| Formula | System | Method | Remark | net spin magnetization summed over all Na sites [electrons] | net spin magnetization summed over all Pt sites [electrons] | net spin magnetization summed over all Si sites [electrons] |
|---|---|---|---|---|---|---|
| Si (elemental silicon) | (Pt_Si–Naᵢ) defect complex, charge 0, spin 1/2, about C1 symmetry | PBEsol on HSE06 geometries | the ground state is unsure | 0.01 | 0.15 | 0.84 |